Computed values

formula, symmetry, theory, bulk modulus [GPa]
Ti2WMoC4, C2/m, SevenNet-l3i5 (machine-learned potential), 282
copper germanium telluride (Cu2GeTe3), Cm, DFT-r2SCAN, 55
ordered Nb5Mo0.5W0.5Sn2, I-42m, PET-OMAD-S (machine-learned potential), 167
Ba3La3As2PSe3, Cm, MACE-MPA-0 (machine-learned potential), 50